DFT results

a mean-field microkinetic model on rev-vdW-DF2 (worse than guessing on published processes) gives thermal ALD of Rh on Rh(111) using sequential pulses of CpRh(C2H4)2, O₃ and H₂ (doses: 10 Pa for 2 s then 100 Pa for 10 s then 100 Pa for 10 s, with 5 s purges) (remark: this model missed its lab check; the model has no sink for the precursor's carbon, so any that stays limits growth; no sign that the precursor is stable; the precursor may go on decomposing, so the real window may end far lower; the film may be impure) an upper edge of the ALD window within the scanned range of 50 to 400 °C of 400 °C.